Relaxed structures from a DFT study of interstitial H near the interface of Al2O3 on cation-terminated In0.5Ga0.5As(001)

They can include metastable forms and reference structures, such as a clean host or a free molecule. Learned potentials proposed many of the starting structures, and made any amorphous part.

A periodic cell (Al116As96Ga56H5In56O196, charge -1), relaxed in HSE06:
525
Lattice="11.849 11.7451 0 -11.849 11.7451 0 0.4268 0.5867 31.418" pbc="T T T"
In -5.333 5.61 0.042
In -5.345 17.38 0.016
Ga -2.751 3.136 0.103
O -4.012 10.57 0.109
O 7.856 10.578 0.138
In 0.481 11.837 0.074
In -11.365 11.875 0.058
Ga -2.78 14.869 0.069
Ga 2.661 3.32 0.228
Ga 2.662 15.029 0.245
In -0.406 6.582 0.263
In -0.425 18.346 0.291
In -5.72 11.795 0.45
In 6.14 11.796 0.478
Ga -8.939 9.176 0.841
Ga 2.913 9.156 0.842
Ga -2.902 9.251 0.806
Ga 8.963 9.263 0.839
As 4.402 4.728 1.524
As 4.4 16.455 1.528
As -1.575 4.702 1.668
As -4.198 13.53 1.657
As 7.665 13.533 1.672
As -1.59 16.433 1.652
As -4.308 7.434 1.757
As 1.56 7.446 1.824
As -10.147 13.405 1.821
As 1.694 13.38 1.834
As -4.306 19.181 1.754
As 1.562 19.204 1.823
As -1.312 10.741 1.862
As 10.559 10.757 1.875
As -7.409 10.61 2.016
As 4.436 10.601 2.015
In 0.059 3.192 3.121
In 0.052 14.934 3.107
In -5.91 14.988 3.078
In 5.942 14.983 3.087
Ga 3.12 6.061 3.199
Ga -2.819 12.076 3.223
Ga 9.038 12.076 3.235
Ga 3.119 17.804 3.191
Ga -2.943 6.051 3.261
In -5.839 8.934 3.281
In 6.012 8.931 3.282
In 0.083 9.088 3.297
Ga -2.948 17.788 3.253
In 0.089 20.839 3.309
Ga -8.831 12.07 3.402
Ga 3.019 12.057 3.408
As 1.709 4.594 4.634
As -4.196 10.494 4.628
As 7.654 10.492 4.629
As 1.705 16.334 4.621
As -1.513 1.803 4.719
As -4.304 4.587 4.7
As -1.521 7.542 4.683
As 4.363 7.558 4.741
As -7.366 13.517 4.721
As -1.516 13.545 4.71
As 4.486 13.507 4.721
As -4.307 16.33 4.699
As -1.525 19.285 4.677
As 4.362 19.301 4.736
As -10.147 10.505 4.796
As 1.696 10.495 4.79
In 0.12 6.081 6.117
Ga -2.869 9.03 6.146
Ga 8.976 9.026 6.147
In -5.795 11.949 6.126
In 6.055 11.943 6.13
In 0.119 17.822 6.106
In 0.057 0.265 6.167
Ga -2.905 3.179 6.201
Ga 3.057 3.178 6.175
In -5.851 6.09 6.172
In 6 6.091 6.174
Ga -8.803 9.03 6.24
Ga 3.044 9.033 6.241
In 0.059 12.01 6.157
Ga -2.902 14.922 6.196
Ga 3.056 14.918 6.163
As -1.489 4.636 7.62
As -4.238 7.564 7.623
As -7.393 10.505 7.635
As -1.508 10.496 7.616
As 4.453 10.506 7.639
As 10.333 10.496 7.621
As -10.159 13.443 7.635
As -4.232 13.408 7.648
As 1.695 13.44 7.627
As -1.485 16.38 7.615
As 4.415 16.365 7.644
As -4.242 19.312 7.628
As 1.672 19.273 7.648
As 4.415 4.628 7.652
As 1.675 7.535 7.653
As 7.613 13.406 7.65
In 0.078 3.147 9.11
Ga -2.853 6.094 9.089
Ga 3.056 6.081 9.121
In -5.823 9.022 9.113
In 0.067 9.015 9.094
In 6.013 9.019 9.124
Ga -2.858 11.939 9.115
Ga 8.973 11.932 9.125
Ga -8.791 11.956 9.089
Ga 3.063 11.962 9.095
In -5.83 14.892 9.101
In 0.09 14.893 9.102
In 6.011 14.884 9.104
Ga -2.849 17.84 9.082
Ga 3.052 17.81 9.113
In 0.057 20.748 9.089
As -4.211 4.61 10.549
As -10.179 10.469 10.529
As 1.681 10.476 10.537
As -4.204 16.364 10.542
As 1.667 4.63 10.572
As -1.494 7.53 10.588
As 4.442 7.515 10.588
As -4.213 10.463 10.588
As 7.616 10.459 10.602
As -7.419 13.41 10.556
As -1.475 13.395 10.577
As 4.431 13.413 10.579
As 10.356 13.394 10.583
As 1.679 16.358 10.583
As -1.501 19.274 10.591
As 4.444 19.259 10.56
Ga 3.045 3.141 11.985
Ga 3.025 8.984 11.992
In -5.784 11.978 12.03
Ga -2.84 14.894 12.014
Ga 3.049 14.879 12.028
Ga 8.986 14.879 12.035
In 6.076 17.826 12.048
Ga 3.025 20.716 11.963
In 0.107 6.086 12.097
Ga 8.947 8.945 12.077
Ga -2.864 8.973 12.063
In 0.115 11.917 12.065
In 11.926 11.886 12.058
In 6.045 11.965 12.062
In -5.753 17.828 12.069
In 0.103 17.816 12.086
As 4.475 4.547 13.428
As -7.429 10.43 13.355
As 4.414 10.422 13.408
As -10.177 13.432 13.444
As -1.489 4.576 13.536
As -1.486 10.415 13.519
As 10.311 10.405 13.518
As 1.701 13.418 13.515
As 7.646 13.441 13.533
As -4.199 13.469 13.492
As -1.471 16.305 13.534
As 4.464 16.336 13.465
As 1.69 19.321 13.534
As -4.203 7.52 13.589
As 1.685 7.58 13.562
As -4.191 19.238 13.633
Ga -8.774 11.903 14.766
Ga 3.178 6.065 14.856
In -5.864 9.073 14.924
Ga 3.083 11.868 14.866
Ga -2.828 11.959 14.906
Ga 3.121 17.822 14.902
In 0.042 3.042 15.012
In 5.947 9.014 14.974
Ga 8.956 11.876 14.987
In 0.086 14.833 15.046
In -5.836 14.876 15.012
In 6.001 14.88 14.999
Ga -2.834 5.997 15.064
In 0.032 8.975 15.112
Ga -2.831 17.652 15.115
In -0.032 20.649 15.053
As 1.889 4.471 16.246
As 1.588 22.36 16.225
As -4.381 10.703 16.323
As -7.305 13.116 16.307
As 1.885 16.264 16.349
As 4.53 7.369 16.435
As 1.672 10.569 16.422
As 7.459 10.577 16.437
As 4.575 13.149 16.35
As 4.467 19.285 16.426
As 10.373 13.238 16.512
As -1.465 13.271 16.505
As 7.642 16.246 16.541
As -4.286 16.249 16.579
As -1.415 19.071 16.646
As -1.454 7.38 16.656
Ga 2.83 20.741 17.528
Ga 8.568 8.712 17.627
Ga 2.978 8.847 17.593
Ga -3.09 9.063 17.555
Ga -8.732 14.534 17.617
Ga 3.137 14.543 17.67
In -5.445 6.412 17.802
In 0.591 5.92 17.887
Ga -3.014 14.562 17.947
In -5.102 18.47 17.927
In -11.389 12.159 18.036
Ga 8.915 14.544 18.008
In 0.574 17.745 17.998
In 0.417 12.218 18.072
O 1.455 7.834 18.221
O 1.499 19.598 18.213
In -5.763 12.109 18.309
In 6.125 12.164 18.33
O -4.475 8.118 18.43
O 1.595 2.132 18.556
O 1.597 13.903 18.586
O -4.009 13.224 18.911
O -7.5 15.054 18.907
H -2.142 3.719 18.981
O 3.73 9.678 19.012
O 7.89 13.251 18.953
O 4.361 15.104 18.958
H -2.167 15.39 18.963
O -9.103 9.962 19.126
O 8.636 9.867 19.234
O -3.168 10.157 19.163
H 4.984 8.657 19.291
O 3.506 6.047 19.439
O 5.832 8.198 19.544
O 4.179 12.538 19.547
O -6.165 10.242 19.65
O -7.529 12.444 19.6
O 3.432 17.797 19.558
O 0.687 4.717 19.674
Al 4.697 4.84 19.686
Al 0.836 8.342 19.743
O 0.718 16.469 19.723
Al 1.171 20.384 19.737
Al -4.683 9.291 19.762
O -0.619 9.273 19.841
Al 4.61 16.59 19.817
O -5.579 17.399 19.762
O 6.11 17.566 19.815
O -0.458 21.064 19.843
O 11.623 11.747 19.93
Al 1.148 3.024 20.012
O 5.978 10.782 20.023
O -0.193 11.71 19.987
Al 7.078 9.425 20.066
Al 10.135 10.614 20.129
Al -7.869 10.775 20.119
Al 1.17 14.785 20.052
Al -1.743 10.7 20.152
Al 4.154 10.893 20.179
Al -7.466 14.027 20.541
Al 4.371 14.004 20.588
O 0.167 18.923 20.632
O -0.064 7.097 20.661
Al -3.817 13.287 20.731
O -0.359 2.543 20.803
O 2.228 8.346 20.835
Al 8.039 13.23 20.782
O -0.345 14.281 20.795
Al 3.172 6.868 20.891
O 6.289 13.936 20.913
O -5.554 14.006 20.865
O 2.591 2.995 21.026
Al 3.176 18.584 21.043
O 2.398 20.109 21.008
O -2.259 12.306 21.095
O 9.602 12.261 21.099
O 2.61 14.747 21.088
Al 0.482 5.56 21.206
Al 6.219 6.84 21.17
O -4.676 8.243 21.227
Al 0.531 17.358 21.224
O -7.09 15.808 21.317
Al -5.617 6.71 21.377
O 7.365 8.255 21.375
O -3.244 14.911 21.448
O 4.794 15.773 21.401
Al -0.997 8.462 21.482
O -2.357 9.71 21.546
O 8.586 14.872 21.494
Al -0.824 20.205 21.455
O 9.646 9.699 21.587
Al -0.404 12.622 21.611
Al 11.457 12.599 21.577
O 3.186 10.653 21.746
O -8.614 10.694 21.823
Al -5.139 15.547 21.833
Al -1.532 3.323 21.928
O 2.163 5.71 21.875
O 4.586 7 21.921
O -4.487 11.986 21.901
Al -1.52 15.087 21.899
Al 6.732 15.444 21.912
O 7.428 11.986 22.02
O 2.179 17.429 22.005
O 4.612 18.687 22.042
O -0.896 4.977 22.17
O 4.328 12.926 22.171
O -7.526 13.048 22.155
O -0.842 16.726 22.166
O -4.921 17.298 22.3
Al 3.105 4.147 22.356
Al 2.147 9.286 22.358
O -10.578 12.729 22.361
O 1.267 12.707 22.385
O 6.976 17.198 22.378
O -2.052 7.464 22.519
O 0.321 9.146 22.498
Al 3.102 15.862 22.457
O -1.877 19.21 22.536
O 0.416 20.934 22.533
Al 2.233 21.064 22.495
Al -3.461 8.637 22.57
Al -5.837 12.929 22.56
Al 6.014 12.855 22.622
Al -3.277 20.357 22.639
Al -2.859 11.503 22.785
Al 9.056 11.501 22.834
Al 2.876 12.105 22.829
Al -8.943 12.199 22.793
O -0.971 11.507 23.032
O 10.927 11.543 23.068
O -0.812 14.145 23.236
O -0.808 2.428 23.268
O -5.277 14.527 23.295
O 6.552 14.466 23.364
O 1.626 3.824 23.547
Al -1.559 6.068 23.465
O 2.873 8.136 23.537
Al -1.502 17.793 23.479
O 4.177 4.823 23.632
O 1.644 15.525 23.627
Al 3.861 6.628 23.693
O -3.357 10.03 23.743
O 4.188 16.535 23.716
O 2.922 19.889 23.671
Al 1.049 2.136 23.755
O 8.605 10.024 23.79
Al 0 10.314 23.819
Al 1.056 13.849 23.773
Al 3.831 18.34 23.837
O -4.291 7.73 23.897
O -2.981 12.95 23.919
Al 0.035 22.073 23.854
O 7.675 7.731 23.956
O 1.834 10.383 24.015
O 8.897 12.951 23.969
Al -4.531 17.776 23.977
Al -4.536 6.008 24.061
O 1.858 22.135 24.117
O -2.854 16.96 24.207
O -2.864 5.22 24.258
O -5.661 12.291 24.347
O -9.034 13.114 24.332
O -0.083 6.414 24.398
O 6.193 12.251 24.404
O 2.823 13.056 24.359
Al -4.481 13.596 24.536
O -0.053 18.121 24.455
Al 7.382 13.546 24.593
Al 1.215 5.165 24.687
O 5.279 6.862 24.704
Al 1.22 16.872 24.754
O 5.274 18.575 24.807
Al -1.525 13.473 24.879
Al 10.354 13.472 24.901
Al 2.429 8.997 25.016
Al 2.435 20.771 25.127
O 0.282 1.507 25.221
O 2.66 5.991 25.21
Al -3.685 8.984 25.153
Al 8.211 8.982 25.184
O -0.805 9.611 25.216
O 0.255 13.235 25.214
Al -6.798 16.511 25.192
O -5.027 16.599 25.202
Al 5.06 16.459 25.268
O 6.827 16.563 25.264
O 2.662 17.702 25.284
O -0.758 21.355 25.252
O -5.497 9.605 25.449
O 6.386 9.599 25.44
O -2.362 7.619 25.566
O -2.299 19.376 25.613
Al -3.285 4.168 25.727
Al -0.432 7.822 25.682
Al -3.297 15.943 25.69
Al -0.407 19.55 25.727
O -1.587 3.397 25.798
Al -5.753 11.312 25.827
O -1.59 15.15 25.787
Al -6.435 8.2 25.939
Al 5.429 8.194 25.873
Al 6.105 11.278 25.878
Al 3.718 13.249 25.884
Al -8.136 13.296 25.85
O -7.222 14.87 25.927
O -3.994 14.314 26.014
O 4.635 14.823 25.983
O 3.749 8.798 26.147
O 7.86 14.291 26.066
O 1.271 8.363 26.153
O 1.284 20.08 26.236
O 1.056 4.364 26.271
O -2.086 12.289 26.265
O 9.797 12.283 26.297
O 1.061 16.073 26.334
O 3.752 20.554 26.253
O -7.247 11.903 26.52
O 4.605 11.861 26.567
O -3.228 9.739 26.725
Al 10.334 10.544 26.711
Al -1.545 10.552 26.686
Al 0.772 1.098 26.827
O 8.638 9.746 26.754
Al 0.759 12.84 26.82
O 4.552 5.438 26.877
O 4.557 17.135 26.946
Al 2.645 5.168 26.966
O -0.678 6.612 27.029
O 0.258 11.225 27.045
Al 2.646 16.876 27.042
Al -0.387 3.707 27.076
Al -2.442 6.685 27.055
O -5.24 7.505 27.107
O 6.602 7.524 27.082
O -9.427 13.298 27.103
O 2.414 13.264 27.123
Al -0.417 15.446 27.1
O -0.663 18.318 27.069
Al -2.424 18.427 27.078
O 0.291 22.97 27.073
O -4.885 12.104 27.202
O 6.975 12.092 27.233
O -3.121 16.836 27.241
O -3.1 5.078 27.265
Al -3.374 13.083 27.349
Al 8.495 13.054 27.372
Al 2.635 8.153 27.536
Al 2.634 19.872 27.617
Al 4.875 15.442 27.75
Al -6.986 15.486 27.688
O -0.258 2.116 27.869
O 1.956 6.516 27.936
O -0.282 13.841 27.868
O 1.96 18.225 28.012
Al 5.614 6.388 28.106
Al -4.166 8.856 28.063
Al 7.674 8.863 28.067
Al 5.634 18.101 28.145
O 3.116 3.882 28.172
O -0.979 9.468 28.185
O 3.121 15.58 28.229
O -0.971 21.229 28.227
Al -6.411 12.215 28.334
Al 0.306 6.25 28.415
O 4.198 7.638 28.36
Al 5.443 12.163 28.372
O -6.924 13.926 28.446
O 4.208 19.343 28.415
O -2.942 7.482 28.482
O -5.704 9.713 28.52
O 6.126 9.744 28.501
O 4.929 13.879 28.492
O 8.837 14.444 28.533
O -3.112 14.462 28.502
O -5.586 16.423 28.45
O 6.299 16.38 28.482
Al 0.3 17.965 28.466
O -2.948 19.23 28.492
O 2.001 9.572 28.641
Al 0.404 10.437 28.58
Al 0.409 22.206 28.624
O -0.056 4.541 28.667
Al -8.749 13.772 28.731
Al -3.855 16.012 28.7
Al 8.04 15.988 28.726
O -0.079 16.258 28.705
O 2.004 21.32 28.69
O -2.601 12.105 28.824
O 9.251 12.09 28.845
Al 3.096 13.727 28.761
O -8.099 11.963 29.125
O 3.74 11.933 29.157
Al -1.225 13.125 29.227
Al 10.583 13.194 29.216
Al -1.798 8.496 29.449
Al 5.216 8.595 29.426
Al -6.616 8.577 29.455
O -3.323 9.542 29.514
O 8.498 9.529 29.539
Al -1.808 20.245 29.468
O -0.345 7.218 29.666
Al -8.771 10.528 29.748
Al 3.049 10.497 29.748
O -0.059 11.764 29.712
O -0.368 18.95 29.694
O -0.071 23.561 29.72
O -5.658 7.106 29.782
O 6.171 7.129 29.753
Al -3.784 11.184 29.753
Al 8.079 11.179 29.786
O -5.321 12.094 29.819
O 1.748 2.178 29.903
O 6.537 12.075 29.852
O 1.724 13.876 29.917
Al 0.653 3.569 30.004
Al 0.641 15.277 30.027
O -3.55 16.505 30.434
O -3.525 4.749 30.455
O -0.944 2.715 30.555
O -7.645 9.414 30.581
O 4.185 9.391 30.574
O -0.965 14.417 30.551
H -7.714 15.024 30.667
H 4.137 14.972 30.696
O 1.493 4.671 31.074
O 1.492 16.37 31.091
O -1.385 8.772 31.189
O -9.674 10.819 31.229
O 2.15 10.771 31.233
O -1.38 20.539 31.202
